First-principles data

## MgZrO3 in Pm-3m
revPBE results
average electron effective mass: 0.25 m_e